Within LDA, Sr2PbSb2 in Cmc21 (remark: doubtful: it includes the strain energy of another functional's geometry) is found to have a formation energy per atom of -0.8 eV atom⁻¹.
LiErNiSn in F-43m was studied in PBEsol, where its formation energy per atom equals -0.6 eV atom⁻¹.